Computed values

DFT (r2SCAN) gives YbMnGe [No. 189] a computed energy band gap of 0.0 eV.